crystal	symmetry	system	method	result
Sc4AlSeS2	P2/m	-	r2SCAN	density of states N(E) averaged over approximately EF ± 0.4 eV 0.406 states/eV per atom
Ca3 Cu2 Sb4 Zn2	P-3m1	-	HSE06	density of states N(E) averaged over approximately EF ± 0.4 eV 0.030 states/eV per atom
TaNbMoP3	Cm	neutral P vacancy (next to 2 Mo, 1 Nb and 3 Ta), 36-atom cell	PBEsol	density of states N(E) averaged over approximately EF ± 0.4 eV 0.438 states/eV per atom
Pd5 Sn1	Cmme	-	PET-OMat-S (machine-learned potential)	V/N 16.0 Å3/atom